DFT results

With DFT-r2SCAN, we obtain for the O_i–S_Ru defect pair in hexagonal Ru (ruthenium) [P63/mmc, no. 194] (96-site supercell, 2.07 Å apart, sharing no host neighbours, O beside 3 Ru) an off-centre shift of sulfur relative to its lattice site of 0.80 angstrom.